Q: What does PBEsol give for a (001) film of MgS (about 10 Å thick, with Mn for the outermost Mg)?
A: The work function is 4.18 eV.

Task: estimate the PBEsol result for an ultrathin sheet of Si<sub>3</sub>H (outermost H replaced by Cl).
Answer: mean distance to the nearest neighbour 2.208 Å, height between the outermost atoms 11.15 Å and distance from a replaced site to the nearest atom of the rest of the film 2.064 Å

Task: estimate the PBEsol result for GaAl<sub>7</sub> [#65].
Answer: lattice constant a 8.195 Å, lattice constant b 11.27 Å and lattice constant c 2.820 Å

Task: estimate the HSE06 result for a slab cut parallel to the (11-20) plane of AlBAs<sub>2</sub> (t<sub>film</sub> ≈ 9 Å, surface ∥ parent {110}_cubic).
Answer: electron affinity 4.29 eV